DFT results

orthorhombic SiSe2 (space group Ibam), +0.75% biaxial strain in the (001) plane | PBEsol+D3 (remark: doubtful: it relaxed to a cell whose proportions differ from the given one's by over 8%) | mean electron effective mass: 0.50 m_e
SrPbZr2O6 (strontium lead zirconium oxide) (space group Pmm2, orthorhombic) | MACE-MPA-0 (machine-learned potential) (remark: without LO-TO splitting) | highest zone-center phonon frequency: 719 cm-1
CoNi3O6 (space group Pm) | PBE+U | largest spin moment on one atom: 2.140 μB
Li2Sr6SbAsO12 (space group R-3, rhombohedral), +1.6% (11-20) biaxial strain, out-of-plane dimension fixed | PBEsol | energy relative to the unstrained cell: 4.801 meV/atom | mean in-plane stress, positive in tension: 3.448 GPa
ordered Hf0.5Zr0.5BiBr, sheet | vdW-DF-cx (remark: doubtful: it includes the strain energy of another functional's geometry) | formation energy: -0.62 eV/atom
ordered Si0.5Sn0.5 (space group R3m, rhombohedral) | PBEsol | density of states within about 0.4 eV of the Fermi level: 0.168 states/eV per atom
Ru-Fe-Sn compound RuFe3Sn4 (space group R3, rhombohedral) | PBE | volume: 16.8 Å³/atom
ScZn3C2 (scandium zinc carbide) (space group P6/mmm, hexagonal) | PBEsol (remark: doubtful) | density of states within about 0.2 eV of the Fermi level: 0.419 states/eV per atom
PtSe2 (space group P-3m1), on the lattice of PtS2 | r2SCAN+rVV10 (remark: doubtful: it relaxed to a cell whose proportions differ from the given one's by over 8%; without LO-TO splitting) | highest zone-center phonon frequency: 238 cm-1
ordered Ba0.5Sr0.5ZrO3 (space group Cmmm, orthorhombic) | PBE0@PBE | theoretical smallest direct gap: 5.982 eV
LiAg2As (lithium silver arsenide) (space group Fm-3m, cubic) | SevenNet-l3i5 (machine-learned potential) | formation energy: -0.18 eV/atom
InAlO3 (space group R32), -1.5% biaxial strain in the (11-20) plane | PBE | energy relative to the unstrained cell: 5.134 meV/atom | mean in-plane stress, positive in tension: -4.940 GPa